DFT results

As on Si's site next to a vacancy of O in α-quartz SiO2 in P3221 (charge 0, spin 1/2, about C1 symmetry, nucleus: O with 2 Si at 1.62 to 1.63 Å, 1.63 Å from the atom with the most spin) was studied in hybrid DFT (HSE06), where its isotropic part of the ¹⁷O hyperfine tensor equals -71.4 MHz, its electron–nuclear dipolar coupling constant T for ¹⁷O (A∥ = A_iso + 2T) equals -5.76 MHz, its ¹⁷O NQCC equals -5.54 MHz, its η_Q equals 0.11, its net spin within the atom's Voronoi cell equals 0.040 electrons and its spin-up minus spin-down s occupation in the atom's PAW sphere equals 0.008 electrons. Within r2SCAN on HSE06 geometries, a Cu-for-Hf substitution in baddeleyite-type hafnium oxide (charge +1, spin 1, about C1 symmetry, nucleus: O with 1 Cu at 1.84 Å and 2 Hf at 2.32 to 2.41 Å, with the most spin) (remark: a lower, rearranged state exists; the ground state is unsure; in a test radical the isotropic part was over 25% off the all-electron value) is found to have an isotropic part of the ¹⁷O hyperfine tensor of -49.0 MHz and an electron–nuclear dipolar coupling constant T for ¹⁷O (A∥ = A_iso + 2T) of -51.8 MHz.